Ba2SrZr3O9 (P-3m1) was studied in SevenNet-l3i5 (machine-learned potential), where its wavenumber of the lowest-lying optical phonon at the Brillouin zone centre (negative if imaginary) equals -99.47 cm^-1.

Within MACE-MPA-0 (machine-learned potential), Hf7ZrN8 (P-6m2) is found to have a K0 of 265 GPa.